DFT results

Calculations on ordered In0.5Ga1.5O3 (R3, no. 146) with SCAN (remark: doubtful: it includes the strain energy of another functional's geometry) yield a ΔH_mix relative to In2O3 (R-3c) and Ga2O3 (R-3c) of 23.45 meV/atom.

With PET-OMat-S (machine-learned potential), we obtain for GaInO3 (R3c, no. 161) a ΔH_mix relative to In2O3 (R-3c) and Ga2O3 (R-3c) of 23.82 meV/atom.